Computed values

We ran PBEsol on a neutral Ti vacancy (site 1 of 2) in HfTi$_{2}$WSi$_{8}$ (space group Pm) (24 atoms per supercell) and found that its density of states N(E) averaged over approximately E$_{F}$ ± 0.4 eV is 0.304 states/eV per atom.